{"formula": "clean Si(001)-2×1", "case": "reaction SiH4(g) → SiH3* + H* (dissociative adsorption; SiH3 goes to the Ge atom and H to the Si atom) at the two atoms of one dimer (bare Si and bare Ge), 2.36 nm² cell", "xc": "r2SCAN+rVV10", "Si-Ge distance at the transition state (a bond that the reaction forms) [Å]": 2.79, "H-Si distance at the transition state (a bond that the reaction forms) [Å]": 1.56, "Si-H distance at the transition state (a bond that the reaction breaks) [Å]": 1.83, "lower bound on the transition state's imaginary frequency [cm-1]": 228}